DFT results

When AgCu$_2$Pd$_5$La$_2$ (P4/mbm, #127) is calculated with DFT (r2SCAN), the E$_f$ is -0.6 eV per atom.

When Ni$_7$Ti (Fm-3m, #225) is calculated with DFT (r2SCAN), the E$_f$ is -0.2 eV per atom.

When RhAg4Zn5 (P4/mmm) is calculated with DFT (r2SCAN), the G is 39.7 GPa, the modulus of elasticity is 107 GPa, the ν is 0.35, the crystal density is 9.49 g/cm3, the B is 116 GPa and the universal anisotropy index A^U is 2.7.

When RuTl$_2$Cl$_2$F$_4$ (P-1, #2) is calculated with DFT (r2SCAN), the 6s-projected electron count per Tl site in the occupied bands is 1.9, the band center ε_6s − E$_{VBM}$ of occupied Tl states is -3.41 eV, the 6p-projected electron count per Tl site in the occupied bands is 0.4, the band center ε_6p − E$_{VBM}$ of occupied Tl states is -3.75 eV, the 4d-projected electron count per Ru site in the occupied bands is 5.8 and the band center ε_4d − E$_{VBM}$ of occupied Ru states is -3.83 eV.

When Ca2CrWO6 (P-1) is calculated with r²SCAN+U, the slope of E$_g$ versus pressure is 0.9 meV/GPa, the computed band gap volume deformation potential is -0.16 eV, the computed V(∂E$_g$^dir/∂V) is -0.28 eV, the fractional change in magnetic moment per fractional change in volume is 0.34 and the B is 182 GPa.

When potassium iron disulfide (KFeS$_2$) (C2/c, #15) is calculated with DFT (r2SCAN), the B$_0$ is 21 GPa.

When Ca2RhTaO6 (P21/c) is calculated with DFT (r2SCAN), the C11 is 283 GPa, the C12 is 173 GPa, the C13 is 97.5 GPa, the C22 is 309 GPa, the C23 is 97.4 GPa and the C33 is 366 GPa.

When Co$_4$YLaB$_4$ (P4/mmm, #123) is calculated with DFT (r2SCAN), the interband contribution to ε$_2$ at 3 eV is 9.4 and the interband contribution to ε$_2$ at 5 eV is 7.3.

We ran r²SCAN+rVV10 on Y3In3HfSe8 (R-3m) and found that its slope of E$_g$ versus pressure is -183 meV/GPa, its computed band gap volume deformation potential is 6.75 eV, its computed V(∂E$_g$^dir/∂V) is 6.75 eV and its B is 36.9 GPa.

We ran DFT (r2SCAN) on AlPt$_2$Ba$_5$O$_{11}$ (Pnma, #62) and found that its saturation magnetisation μ_0M_s is 0.038 T and its electron spin polarisation at ε$_F$ is -98 %.

When Tl2ZrW3O12 (C2) is calculated with DFT (r2SCAN), the E$_f$ is -2.4 eV per atom.

When GdOF (P4/nmm) is calculated with DFT (r2SCAN), the total magnetic moment per atom is 0.0 μB per atom.